Computed values

## copper [Fm-3m, No. 225], mode I cleavage on (210), cut across the 0.80 Å interlayer gap
r2SCAN results
broken-bond density: 70.0 per nm²
longitudinal modulus along the plane normal: 242 GPa